Calculated properties

HSE06 on r2SCAN geometries gives an O atom (bonded to 4 In; 3.95 Å from the defect) at an O vacancy (charge 0; the missing O was bonded to 2 In and 2 Zn; nearest metals In at 1.7 Å, Zn at 1.9 Å, In at 2.1 Å, Zn at 2.1 Å and Ga at 3.4 Å) in low-density a-InGaZnO4 model with ρ = 5.24 g·cm⁻³ (remark: such values missed their lab check; a learned potential made the glass) a ¹⁷O QCC (C_Q) of -2.38 MHz.